Calculated properties

- α-quartz SiO2 in P3221, N(O)-Cu(i) associate, charge -1, spin 1/2, about C1 symmetry, nucleus: O with 2 Si at 1.60 to 1.74 Å and 1 Cu at 2.36 Å, 2.36 Å from the atom with the most spin: HSE06 (remark: this charge is never the stable one) ¹⁷O isotropic hyperfine coupling constant -161 MHz, ¹⁷O anisotropic HFCC A_aniso (A∥ = A_iso + 2A_aniso) -26.4 MHz, oxygen-17 quadrupole coupling constant (QCC) -4.36 MHz, EFG asymmetry parameter η 0.42, net unpaired spin inside the atomic Voronoi polyhedron 0.168 electrons, s-projected spin magnetization within the atom's PAW sphere 0.018 electrons
- m-HfO2, Ni(Hf), charge -2, spin 1, about C1 symmetry, nucleus: O with 2 Hf at 1.99 to 2.01 Å and 1 Ni at 2.05 Å, 2.05 Å from the atom with the most spin: HSE06 ¹⁷O isotropic hyperfine coupling constant -19.8 MHz, ¹⁷O anisotropic HFCC A_aniso (A∥ = A_iso + 2A_aniso) -5.51 MHz, net unpaired spin inside the atomic Voronoi polyhedron 0.053 electrons, s-projected spin magnetization within the atom's PAW sphere 0.005 electrons, site-projected net spin of p character (PAW sphere) 0.045 electrons